SrSc2Se4 in Pnma / r2SCAN+rVV10 / volume 24.5 Å³ per atom
ZrTi2Ru in P4/mmm / DFT (r2SCAN) / volume 17.1 Å³ per atom
NiAlS2 in I212121 / DFT (r2SCAN) / volume 17.8 Å³ per atom
CoIr3Si2 in Pmc21 / DFT (r2SCAN) / volume 13.0 Å³ per atom
V6RhSn in Pm-3 / DFT (r2SCAN) / volume 14.3 Å³ per atom
Y4CoGa3 in Pmm2 / DFT (r2SCAN) / volume 23.1 Å³ per atom
Hf4CuP in P4/mcc / DFT (r2SCAN) / volume 18.1 Å³ per atom
K5AgSb2 in R-3m / r2SCAN+rVV10 / volume 36.4 Å³ per atom
Rb2Pu2O5 in P4/mmm / DFT (r2SCAN) / volume 18.7 Å³ per atom
Hf2Pt9Ga in P4/mmm / DFT (r2SCAN) / volume 15.7 Å³ per atom
SrMgAg in P-62m / DFT (r2SCAN) / volume 28.0 Å³ per atom
Sr2Mn2Cu15 in R-3m / DFT (r2SCAN) / volume 14.4 Å³ per atom
KPbPuCl6 in P42nm / r2SCAN+rVV10 / volume 33.0 Å³ per atom
NaSr2Cd2Sb3 in Pnma / r2SCAN+rVV10 / volume 30.4 Å³ per atom
NaBa3Pu2O9 in Cm / DFT (r2SCAN) / volume 16.1 Å³ per atom
Y3Fe2Ni7 in R-3m / DFT (r2SCAN) / volume 14.5 Å³ per atom